Simulation summary

1. one H2 molecule on free-standing graphene with a divacancy whose 4 rim atoms each carry one H: r2SCAN+rVV10 ZPE correction to the energy of the transition state for passing through, relative to the free gas 0.168 eV